C6H14N2O2Si (space group P-1) by r2SCAN+rVV10 → hole mass m<sub>h</sub> at 17° off the b-axis 6.0 m0, effective mass of holes in a direction inclined at 15° to [1−11] 17 m0, effective mass of holes in a direction inclined at 14° to [1−1−1] 24 m0